crystal	symmetry	case	lab value	theory	remark	result
Cd2 In2 Se5	R3m	-	-	hybrid DFT (HSE06)	-	calculated band gap 0.00 eV
BeGa2S4	I-4	(103) surface	-	DFT (r2SCAN)	-	γ_surf 0.70 J/m^2
As1 Bi1 Mg2 O6	Cmcm	-	-	DFT (r2SCAN)	-	elongation of the Wulff polyhedron 1.24; ECS flatness 1.056; Wulff area fraction of the main facet family 38 %; weighted surface energy of the Wulff shape 0.85 J/m^2; energy of formation of a 5 nm nanocrystal -1.989 eV atom⁻¹; particle sphericity from the Wulff construction 0.92
(10-12) B4 Cr1 V1 surface	P6/mmm	-	-	RPBE	-	H adsorption energy (RPBE) -0.30 eV; S adsorption energy (RPBE) -1.68 eV; hydrogen adsorption energy minus sulfur adsorption energy calculated with the RPBE functional 1.38 eV
Mg1 Zr3	Pm-3m	-	-	DFT (r2SCAN)	-	G-modulus 42 GPa; Young's modulus E 107 GPa
ordered ZnSe0.8S0.2	I-4	-	-	r2SCAN+rVV10	-	Eb (hydrogenic donor) 23.9 meV; donor Bohr radius 32.9 Å; static dielectric constant for point-charge screening 9.1
N3 Sc3 Zr1	I-43m	-	-	revTPSS	-	magnetic moment per atom 0.00 μB per atom
(1 0 0) F4 Li2 Mg1 surface	P4_122	-	-	DFT (r2SCAN)	-	γ_surf 0.63 J/m^2
Mo3 Nb8 O32 Ru1	P1	-	-	DFT (r2SCAN)	-	ΔHf -2.45 eV atom⁻¹
Cu16 Ni1 S8 Se24 Sn8 Zn7	P1	-	-	DFT (r2SCAN)	-	calculated band gap 0.24 eV
(1 2 0) Nb5 Te4 surface	I4/m	-	-	DFT (r2SCAN)	perhaps lowered by a distortion	γ_surf 0.40 J/m^2
P2 Rb3 S8 Sm1	P2_1	-	-	r2SCAN+rVV10	-	average volume per atom 26.5 A^3/atom
La4AsTe7	P-4m2	-	-	DFT (r2SCAN)	-	crystal density 6.72 g/cm^3; signed distance to the hull of all other phases (positive above) 22 meV per atom; crystal binding energy relative to isolated atoms 4.46 eV atom⁻¹; N(EF) 0.15 per eV per atom
F48 Ga7 Os1 Ta8	P1	-	-	DFT (r2SCAN)	the magnetic order is undecided	magnetic moment per atom 0.05 μB per atom
Y2CrSbO7	Imma	-	-	DFT (r2SCAN)	-	G-modulus 112 GPa; Young's modulus E 281 GPa
Cd1 Cu2 Sn1 Te4	I-42m	-	-	HSE06 with spin-orbit coupling where it matters, at 300 K	-	density of states effective mass of holes calculated with the HSE06 hybrid functional 0.41 m_e
Co13 Fe4 Sm2	R3m	-	-	DFT (r2SCAN)	4f moments left out	max. atomic moment 3.00 μB; μ_0M_s 1.51 T; magnitude of the spin polarisation P at the Fermi energy 62 %; magnetic energy difference ΔE = E_other − EFM (lowest-energy other order) 84 meV per magnetic atom
Al12 O24 Se1 Sr8 Te1	P-43m	-	-	hybrid DFT (HSE06)	-	calculated band gap 3.89 eV
chalcopyrite BeSiAs2	I-42d	-	-	hybrid DFT (HSE06)	-	calculated minimum direct energy gap 1.64 eV
Be1 Cu2 Ge1 Se4	I-42m	-	-	hybrid DFT (HSE06)	-	average volume per atom 20.4 A^3/atom
NiAs-type vanadium monophosphide	-	-	density 4.7 g/cm³ (hexagonal)	DFT (PBEsol)	-	crystal density 5.28 g/cm^3; signed distance to the hull of all other phases (positive above) -42 meV per atom; N(EF) 0.62 per eV per atom
Cu1 Mn1 Zr4	I422	-	-	DFT (r2SCAN)	-	max. atomic moment 3.23 μB; μ_0M_s 0.00 T; magnitude of the spin polarisation P at the Fermi energy 0.00 %; magnetic energy difference ΔE = E_other − EFM (lowest-energy other order) -22 meV per magnetic atom
Ga5 Ho2 Ni3	Cmc2_1	-	-	DFT (r2SCAN)	-	ΔHf -0.60 eV atom⁻¹
Ba16 Hf7 O32 Ru1	P4/mmm	-	-	PBE0	the magnetic order is undecided	max. atomic moment 1.15 μB; μ_0M_s 0.03 T